Computed values

When an O atom (bonded to 2 Ga and 1 Zn; 3.14 Å from the defect) at interstitial H (charge +1; as a hydroxyl; nearest metals In at 2.6 Å, In at 2.6 Å, In at 2.9 Å, Ga at 3.1 Å and In at 3.1 Å) in low-density non-crystalline InGaZnO₄ (mass density 5.24 g/cm³) is calculated with r²SCAN (remark: not checked against measurements; a learned potential made the glass; without the cell's charged background, about 0.2 eV higher per unit of positive charge; with the core hole its sign may differ), the initial-state O 1s core-level binding energy shift relative to the O average in the defect-free film is -0.40 eV and the change in the atom's initial-state O 1s binding energy on introducing the defect is 0.03 eV.